Calculated properties

## AlSc$_{4}$Zr (P4/mmm)
HSE12s results
theoretical band gap E$_{g}$: 0.00 eV

## NaLiAgAs (F-43m)
r²SCAN results
V/N: 17.4 Å^3/atom